Computed values

W2CrS4Se2 (P3m1), neutral Cr(i) defect, periodic cell with 36 atoms by r²SCAN+rVV10 (remark: doubtful: the cells may be in different spin or electronic states, so their differences needn't come from the stated change) → total magnetic moment per cell 14 μ_B, highest spin moment of any atom 3.868 μ_B
CdZn2S2Te (P3m1), neutral Zn(Cd) defect, periodic cell with 24 atoms by vdW-DF3-opt2 → calculated highest occupied to lowest unoccupied eigenvalue gap 0.125 eV
Ca2AgAuAs2 (P-6m2) by HSE06 → calculated electronic band gap 0.00 eV
BaCaCdPAs (Cmc21), (100) surface, 6.5 Å film by HSE06 → γ_surf 0.87 J/m2